DFT results

- gaseous GeF4(NHMe2), name: (dimethylamine)tetrafluorogermanium: ωB97M-V//ωB97X-D3(BJ) germanium 4s content of the orbital containing the added electron in the fragmented negative ion 38 %, fluorine 2p content of the orbital containing the added electron in the fragmented negative ion 35 %, germanium 4p content of the orbital containing the added electron in the fragmented negative ion 21 %, portion of the attached electron's MO in the fragmented anion not spanned by the occupied free-atom shells 5 %, r.m.s. radius of the captured electron's orbital in the anion after dissociation 1.7 Å
- gaseous GeF4(SMe2), name: (dimethyl sulfide)tetrafluorogermanium: ωB97M-V//ωB97X-D3(BJ) germanium 4s content of the orbital containing the added electron in the fragmented negative ion 38 %, fluorine 2p content of the orbital containing the added electron in the fragmented negative ion 35 %, germanium 4p content of the orbital containing the added electron in the fragmented negative ion 20 %, portion of the attached electron's MO in the fragmented anion not spanned by the occupied free-atom shells 5 %, r.m.s. radius of the captured electron's orbital in the anion after dissociation 1.7 Å